Calculated properties

| Compound | Space group | System | Functional | Remark | Result |
|---|---|---|---|---|---|
| ZrO2 + 9.38 at.% Mg (cation basis), orthorhombic Pbca, antipolar, with 4.69% of O sites empty to balance the dopant charge | - | stress-free, one quasi-random Zr29Mg3O61 cell | DFT-PBEsol | not checked against measurements | shortest edge of the pseudocubic cell 5.047 Å; middle edge of the pseudocubic cell 5.104 Å; longest edge of the pseudocubic cell 5.169 Å |
| beta-Si3N4 | P63/m | C on N's site next to interstitial H, charge -1, spin 1/2, on the N site with 3 Si at a mean 1.74 Å, about Cs symmetry, nucleus: Si with 4 N at 1.71 to 1.73 Å, 3.11 Å from the atom with the most spin, mean of 2 alike | DD-PBE0 on HSE06 geometries | this charge is never the stable one; the isotropic part lacks core polarization | isotropic ²⁹Si hyperfine coupling a -89.5 MHz; axial ²⁹Si hyperfine coupling b (A∥ = a + 2b) -3.97 MHz |
| SiH3CH3 on W(110) | - | - | r2SCAN+rVV10//rev-vdW-DF2 | the same calculation in rev-vdW-DF2 missed its lab check on binding energies | harmonic free energy of adsorption at 10 Pa (200 °C) -2.15 eV; harmonic free energy of adsorption at 10 Pa (300 °C) -1.89 eV; harmonic free energy of adsorption at 10 Pa (400 °C) -1.65 eV |
| Cl-terminated Ge(110) | - | reaction GeH4(g) + Cl* → H* + GeH3Cl(g) (exchange with a surface group; the two bonds swap partners) at a surface Ge atom, 1.36 nm² cell | rev-vdW-DF2//r2SCAN+rVV10 | not checked against measurements; includes the strain of a crowded layer | adsorption energy before reaction (negative if bound) -0.28 eV; reaction energy (from the separated reactants to the separated products) -0.40 eV; reaction energy (from the separated reactants to the adsorbed products, before desorption) 0.72 eV |